DFT results

first transition state in the aqueous oxidation of the Si-Si bond of Si(SiH3)(SnH3)(OH)-SiH3 (a cluster model of SiGeSn) by peracetic acid, 3 further explicit waters, etchant at 1 mol/L, multistep oxidation; at this point: Si-O forms and 2 H transfers by ωB97M-V/SMD//B3LYP-D4 → Si-Si Wiberg bond order (bond to the leaving group) 0.93, central Si atomic charge (IAO) 0.62 e, IAO partial charge of the leaving silicon atom 0.34 e, Wiberg bond order of the Si–O bond being formed 0.28
first intermediate in the aqueous cleavage of the Si-Si bond of SiH2(OH)-Si(SiH3)(GeH3)2 (a cluster model of SiGe) by HF2⁻, 3 further explicit waters, etchant at 1 mol/L, associative path; at this point: adduct by ωB97M-V/SMD//B3LYP-D4 → Si-Si Wiberg bond order (bond to the leaving group) 0.90, central Si atomic charge (IAO) 0.95 e, IAO partial charge of the leaving silicon atom -0.14 e, Wiberg bond order of the new Si–F bond 0.37
the second transition state in the aqueous cleavage of the Si-Si bond of Si(OH)3-SiH3 (a cluster model of silicon) by HF, 4 further explicit waters, etchant at 1 mol/L, associative path; at this point: Si-Si breaks by ωB97M-V/SMD//B3LYP-D4 → Si-Si Wiberg bond order (bond to the leaving group) 0.19, central Si atomic charge (IAO) 1.94 e, IAO partial charge of the leaving silicon atom -0.27 e
the third transition state in the aqueous cleavage of the Si-Si bond of SiH(OSiH3)(SiH3)-SiH3 (a cluster model of silicon's native oxide) by water, 3 further explicit waters, in pure water, associative path; at this point: Si-Si breaks and 2 H transfers by ωB97M-V/SMD//B3LYP-D4 → Si-Si Wiberg bond order (bond to the leaving group) 0.15, central Si atomic charge (IAO) 1.15 e, IAO partial charge of the leaving silicon atom -0.26 e